{"formula": "cinnabar (HgS)", "case": "-2.25% biaxial strain in the (10-10) plane", "xc": "LDA (VWN)", "hole conductivity effective mass (directional harmonic mean) [m_e]": 0.794}
{"formula": "KLaZr2O6 (potassium lanthanum zirconium oxide)", "sg": "I-42m, No. 121", "case": "-1.2% biaxial strain in the (001) plane", "xc": "r2SCAN+rVV10", "hole conductivity effective mass (directional harmonic mean) [m_e]": 1.331}
{"formula": "BaSrTiPbO6", "sg": "Pmm2", "case": "+0.8% biaxial strain in the (001) plane", "xc": "PBE", "remark": "doubtful", "hole conductivity effective mass (directional harmonic mean) [m_e]": 1.329}
{"formula": "ZrI4 (zirconium iodide)", "sg": "P-43m, No. 215", "case": "+1% biaxial strain in the (001) plane", "xc": "LDA", "hole conductivity effective mass (directional harmonic mean) [m_e]": 0.991, "E(ε) − E(0) [meV/atom]": 0.320, "average in-plane stress (tensile positive) [GPa]": 0.154}
{"formula": "Cd2Zn2S3Se", "sg": "P3m1", "case": "on the lattice of Mg2Zn2S3Se", "xc": "PBE", "hole conductivity effective mass (directional harmonic mean) [m_e]": 0.343}
{"formula": "ScZnGaO4 (scandium zinc gallium oxide)", "sg": "R3m, No. 160", "case": "on the lattice of ScZnInO4", "xc": "LDA", "hole conductivity effective mass (directional harmonic mean) [m_e]": 0.627}
{"formula": "MgGeO3", "sg": "P4mm, No. 99", "case": "at 0.5 GPa", "xc": "PBE+D3(BJ)", "remark": "doubtful", "hole conductivity effective mass (directional harmonic mean) [m_e]": 1.171}
{"formula": "ordered Sc0.8Ga0.2N", "sg": "I4/mmm, No. 139", "xc": "r2SCAN", "hole conductivity effective mass (directional harmonic mean) [m_e]": 0.365}
{"formula": "ordered Sn0.5Si0.5C", "sg": "P6_3mc, No. 186", "case": "-1.5% uniaxial strain along [11-20]", "xc": "PBEsol", "hole conductivity effective mass (directional harmonic mean) [m_e]": 0.499, "E(ε) − E(0) [meV/atom]": 2.992, "stress along the uniaxial loading direction (positive for tension) [GPa]": -4.731}
{"formula": "ordered NaBr0.75Cl0.25", "sg": "Pm-3m, No. 221", "xc": "revPBE", "hole conductivity effective mass (directional harmonic mean) [m_e]": 1.164}
{"formula": "AlB2N2P", "sg": "P3m1", "xc": "PBE", "hole conductivity effective mass (directional harmonic mean) [m_e]": 0.376}
{"formula": "Ag3PS4", "sg": "Pmn2_1, No. 31", "xc": "r2SCAN", "hole conductivity effective mass (directional harmonic mean) [m_e]": 0.868}
{"formula": "Na2TaNbO6 (sodium tantalum niobium oxide)", "sg": "R-3, No. 148", "case": "-3% uniaxial strain along [0001]", "xc": "LDA", "remark": "doubtful", "hole conductivity effective mass (directional harmonic mean) [m_e]": 3.876}
{"formula": "Cs2CdPbBr6 (cesium cadmium lead bromide)", "sg": "Fm-3m, No. 225", "case": "-1% biaxial strain in the (001) plane", "xc": "PBEsol", "hole conductivity effective mass (directional harmonic mean) [m_e]": 0.481, "E(ε) − E(0) [meV/atom]": 1.403, "average in-plane stress (tensile positive) [GPa]": -0.603}
{"formula": "HfZr2TiO8 (hafnium zirconium titanium oxide)", "sg": "Cmm2, No. 35", "case": "-3% biaxial strain in the (001) plane", "xc": "PBEsol", "hole conductivity effective mass (directional harmonic mean) [m_e]": 1.917, "E(ε) − E(0) [meV/atom]": 26.05, "average in-plane stress (tensile positive) [GPa]": -11.60}
{"formula": "ordered AlSe0.75S0.25", "sg": "P3m1, No. 156", "xc": "PBEsol+D3(BJ)", "hole conductivity effective mass (directional harmonic mean) [m_e]": 0.442}
{"formula": "ordered InSe0.75S0.25", "sg": "P3m1, No. 156", "xc": "PBEsol+D3(BJ)", "hole conductivity effective mass (directional harmonic mean) [m_e]": 0.114}
{"formula": "ScCu2AlO4 (scandium copper aluminum oxide)", "sg": "P-3m1, No. 164", "xc": "PBEsol", "remark": "doubtful", "hole conductivity effective mass (directional harmonic mean) [m_e]": 1.553}
{"formula": "ordered Si2.75Ge0.25N4", "sg": "P1, No. 1", "xc": "PBE+D3(BJ)", "hole conductivity effective mass (directional harmonic mean) [m_e]": 1.426}
{"formula": "yavapaiite-type BaGeP2O8", "sg": "C2/m, No. 12", "case": "-2% uniaxial strain along [100]", "xc": "PBE", "remark": "doubtful", "hole conductivity effective mass (directional harmonic mean) [m_e]": 2.250}
{"formula": "ordered GaTe0.125Se0.875", "sg": "P3m1, No. 156", "case": "-2.4% biaxial strain in the (0001) plane", "xc": "PBEsol+D3", "hole conductivity effective mass (directional harmonic mean) [m_e]": 0.255}
{"formula": "ordered Ge0.5Si2.5N4", "sg": "Pm, No. 6", "case": "-1% biaxial strain in the (010) plane", "xc": "rev-vdW-DF2", "hole conductivity effective mass (directional harmonic mean) [m_e]": 1.011}
{"formula": "Pb2ZrSnO6 (lead zirconium tin oxide)", "sg": "I4mm, No. 107", "case": "on the lattice of Pb2ZrTiO6", "xc": "vdW-DF-cx", "hole conductivity effective mass (directional harmonic mean) [m_e]": 0.544}
{"formula": "WAs2O7", "sg": "P21/c", "case": "+2.4% biaxial strain in the (010) plane", "xc": "PBE", "remark": "doubtful", "hole conductivity effective mass (directional harmonic mean) [m_e]": 3.089}
{"formula": "MgPbO2 (magnesium lead oxide)", "sg": "P4mm, No. 99", "xc": "LDA", "remark": "doubtful", "hole conductivity effective mass (directional harmonic mean) [m_e]": 0.976}
{"formula": "PtZrTiS6", "case": "sheet, +3% biaxial strain in its plane", "xc": "PBE+SOC", "hole conductivity effective mass (directional harmonic mean) [m_e]": 0.548}
{"formula": "GeTiO3", "sg": "Pm-3m, No. 221", "xc": "r2SCAN", "remark": "doubtful", "hole conductivity effective mass (directional harmonic mean) [m_e]": 1.420}
{"formula": "ZnSnO2 (zinc tin oxide)", "sg": "P4mm, No. 99", "xc": "PBE", "remark": "doubtful", "hole conductivity effective mass (directional harmonic mean) [m_e]": 0.984}
{"formula": "HfGeO4", "sg": "Cmmm, No. 65", "xc": "PBE", "hole conductivity effective mass (directional harmonic mean) [m_e]": 1.756}
{"formula": "Nb2Se5 (niobium selenide)", "sg": "Pbam, No. 55", "xc": "SCAN", "remark": "doubtful: the gap is so narrow that the bands may be inverted", "hole conductivity effective mass (directional harmonic mean) [m_e]": 0.482}
{"formula": "ordered Ge0.1Si0.9", "sg": "I-4m2, No. 119", "case": "+0.8% uniaxial strain along [100]", "xc": "PBEsol", "hole conductivity effective mass (directional harmonic mean) [m_e]": 0.211, "E(ε) − E(0) [meV/atom]": 0.615, "stress along the uniaxial loading direction (positive for tension) [GPa]": 1.230}
{"formula": "ordered Sn0.5Si0.5O2", "sg": "Pmn2_1, No. 31", "case": "+1% biaxial strain in the (001) plane, other dimensions held", "xc": "PBE", "hole conductivity effective mass (directional harmonic mean) [m_e]": 1.716, "E(ε) − E(0) [meV/atom]": 3.033, "average in-plane stress (tensile positive) [GPa]": 4.996}